Task: estimate the DFT (PBEsol) result for rhombohedral Zr5Al2C3 in No. 166 (biaxially strained by -1.5% in the (0001) plane).
Answer: lattice constant a 3.253 Å, lattice constant c 51.92 Å, density 5.718 g/cm³, mean distance to the nearest neighbour 2.411 Å, shortest distance from Zr to its first shell of neighbours 2.225 Å and longest distance from Zr to its first shell of neighbours 2.349 Å

Task: estimate the DFT (PBEsol) result for orthorhombic Ag3LiS2 in No. 72 (under uniaxial strain of +0.75% in the [100] direction).
Answer: lattice constant a 6.842 Å, lattice constant b 11.78 Å, lattice constant c 6.180 Å, density 5.265 g/cm³, mean distance to the nearest neighbour 2.354 Å and shortest distance from Li to its first shell of neighbours 2.419 Å

Q: What does PBE+D3(BJ) give for orthorhombic Mo3ReS8 in No. 44 (biaxially strained by +2% in the (001) plane)?
A: The lattice constant a is 3.196 Å, the lattice constant b is 24.58 Å, the lattice constant c is 5.422 Å, the density is 5.696 g/cm³, the mean distance to the nearest neighbour is 2.392 Å and the shortest distance from Re to its first shell of neighbours is 2.367 Å.

Task: estimate the DFT (PBEsol) result for CaMgTe2 in P3m1 (+2.4% biaxial strain in the (0001) plane).
Answer: lattice constant a 4.853 Å, lattice constant c 7.577 Å, density 3.434 g/cm³, mean distance to the nearest neighbour 2.857 Å, shortest distance from Mg to its first shell of neighbours 2.779 Å and longest distance from Mg to its first shell of neighbours 2.892 Å

Task: estimate the r2SCAN meta-GGA result for orthorhombic Fe3NiB2 in No. 63.
Answer: lattice constant a 7.109 Å, lattice constant b 7.265 Å, lattice constant c 4.186 Å, density 7.615 g/cm³, mean distance to the nearest neighbour 2.137 Å and shortest distance from Fe to its first shell of neighbours 2.167 Å

Q: What does r2SCAN meta-GGA give for hcp Y in No. 194 (under uniaxial strain of -1.5% in the [11-20] direction)?
A: The lattice constant a is 3.685 Å, the lattice constant c is 5.719 Å, the density is 4.436 g/cm³, the mean distance to the nearest neighbour is 3.552 Å, the shortest distance from Y to its first shell of neighbours is 3.552 Å and the longest distance from Y to its first shell of neighbours is 3.685 Å.
As measured, unstrained Y (hcp, P63/mmc) has a = 3.65, c = 5.741 Å (298 K) and a density of 4.47 g/cm³ (298 K).

Task: estimate the DFT (PBE) result for monoclinic Cs6MnSb3 in No. 11.
Answer: lattice constant a 11.22 Å, lattice constant b 6.616 Å, lattice constant c 12.90 Å and β of the conventional cell 102.5 °

Task: estimate the DFT (PBE) result for tetragonal CuInTe2 in No. 122 (biaxially strained by +2.25% in the (110) plane).
Answer: lattice constant a 6.318 Å, lattice constant c 12.92 Å, density 5.587 g/cm³, mean distance to the nearest neighbour 2.690 Å, shortest distance from Te to its first shell of neighbours 2.628 Å and longest distance from Te to its first shell of neighbours 2.901 Å
In experiments on unstrained CuInTe2 (chalcopyrite, I-42d), the density is 6.1 g/cm³. In experiments on unstrained CuInTe2 (tetragonal, I-42d), a = 6.179, c = 12.36 Å.